DFT results

According to HSE06, Fe on Ti's site in rutile TiO2 (space group P42/mnm) (charge +2, spin 2, about Cs symmetry, nucleus: Ti with 6 O at 1.86 to 2.08 Å, 2.98 Å from the atom with the most spin) (remark: not checked against measurements) has a quadrupole coupling eQVzz/h of ⁴⁷Ti of 17.4 MHz and a field-gradient asymmetry η of 0.71.